(0001)-oriented rhombohedral Bi surface (R-3m), 3.9 Å slab; PBE+D3(BJ) (remark: doubtful: it includes the strain energy of another functional's geometry); surface formation energy 0.35 J m⁻² [expt.: Bi (phase not stated): mean surface energy = 0.55 J/m² (523 K)]
SnGeSeTe (R3m), (11-20) surface, 8.4 Å film; revPBE (remark: doubtful: it includes the strain energy of another functional's geometry); surface formation energy 0.20 J m⁻²
(10-11)-oriented PtTe surface (R-3m), 6.8 Å slab; PET-MAD-S 1.6 (machine-learned potential); surface formation energy 0.56 J m⁻²
(11-20)-oriented TaPbSe2 surface (P-6m2), 7.0 Å slab; GGA-PBE; surface formation energy 0.78 J m⁻²
(001)-oriented Mg2ZnSi2 surface (P2/c), 6.7 Å slab; PET-OMAD-S (machine-learned potential); surface formation energy 0.81 J m⁻²
(010)-oriented Ti2PtNiSi2 surface (Pmc21), 7.2 Å slab; GGA-PBE; surface formation energy 2.35 J m⁻²
fcc Ca (Fm-3m), (110) surface, 9.6 Å film; GGA-PBE; surface formation energy 0.53 J m⁻²
(100)-oriented ordered In0.8Al0.2P surface (I-4), 9.3 Å slab; PET-OMAD-S (machine-learned potential); surface formation energy 0.96 J m⁻²
(010)-oriented BaSnS2 surface (P21/c), 11.9 Å slab; AM05 (remark: doubtful: it includes the strain energy of another functional's geometry); surface formation energy 0.21 J m⁻²
(101)-oriented LiCuS surface (P42/mmc), 12.7 Å slab; PET-OMat-S (machine-learned potential); surface formation energy 0.25 J m⁻²
(11-20)-oriented MoN surface (P63/mmc), 7.2 Å slab; GGA-PBEsol (remark: doubtful: it includes the strain energy of another functional's geometry); surface formation energy 2.82 J m⁻²
(001)-oriented HfZr2N3 surface (I4/mmm), 6.9 Å slab; rev-vdW-DF2; surface formation energy 1.87 J m⁻²
(110)-oriented B1 ScS surface, 3.6 Å slab; BLYP; surface formation energy 0.78 J m⁻²
(010)-oriented TiPdSi2 surface (P21/m), 5.3 Å slab; GGA-PBEsol; surface formation energy 1.59 J m⁻²
LaAsTe (Pnma), (010) surface, 6.2 Å film; r²SCAN; surface formation energy 1.01 J m⁻²
(11-20)-oriented ordered Cd0.5Hg0.5Te surface (P3m1), 11.5 Å slab; GGA-PBEsol; surface formation energy 0.19 J m⁻²
(110)-oriented rock-salt LaAs surface, 15.3 Å slab; PET-OMAD-S (machine-learned potential); surface formation energy 0.90 J m⁻²
(11-20)-oriented ordered InAs0.5Sb0.5 surface (R3m), 11.2 Å slab; PBE+D3(BJ) (remark: doubtful: it includes the strain energy of another functional's geometry); surface formation energy 0.54 J m⁻²
(11-20)-oriented NbC surface (P63/mmc), 7.8 Å slab; GGA-PBEsol; surface formation energy 3.42 J m⁻² [expt.: NbC (Fm-3m): mean surface energy = 2.35 J/m²]
(11-20)-oriented MgHg2S2Se surface (P3m1), 8.4 Å slab; PET-OMAD-S (machine-learned potential); surface formation energy 0.29 J m⁻²
(110)-oriented FeNi2 surface (I4/mmm), 7.1 Å slab; AM05 (remark: doubtful: it includes the strain energy of another functional's geometry); surface formation energy 2.91 J m⁻²
sylvite (KCl), (001) surface plane, 15.6 Å slab; LDA; surface formation energy 0.20 J m⁻² [expt.: surface energy = 0.11 J/m² ((001) face, extrapolated to 0 K, cleavage or contact angle)]
(100)-oriented WTiO4 surface (I-4m2), 7.9 Å slab; GGA-PBE; surface formation energy 0.80 J m⁻²
FeSb2 (Pnnm), (010) surface, 9.6 Å film; GGA-PBEsol (remark: doubtful); surface formation energy 1.28 J m⁻²
(11-20)-oriented SrPbF4 surface (R-3m), 6.3 Å slab; GGA-PBE; surface formation energy 0.41 J m⁻²
(110)-oriented CoNiCdGe surface (P4mm), 6.0 Å slab; LDA (remark: doubtful: it includes the strain energy of another functional's geometry); surface formation energy 1.47 J m⁻²
(100)-oriented NiZnAl4 surface (I422), 6.0 Å slab; MACE-MPA-0 (machine-learned potential); surface formation energy 0.98 J m⁻²
orthorhombic CaTiO3 (Pnma), (100) surface, 10.9 Å film; rigid-ion Morse (force field); surface formation energy 1.69 J m⁻²
(111)-oriented fcc Co surface, 8.0 Å slab; GGA-PBEsol; surface formation energy 2.44 J m⁻² [expt.: Co (Fm-3m): mean surface energy = 1.95 J/m² (solid at melting point)]
(100)-oriented Ni3Pd surface (Pmmn), 4.2 Å slab; MEAM (force field); surface formation energy 1.48 J m⁻²
Cd3SeTe2 (I-4m2), (100) surface, 4.5 Å film; PBE+D3(BJ) (remark: doubtful: it includes the strain energy of another functional's geometry); surface formation energy 0.35 J m⁻²
(11-20)-oriented Pb5S3SeTe surface (R3m), 6.4 Å slab; MACE-MPA-0 (machine-learned potential); surface formation energy 0.37 J m⁻²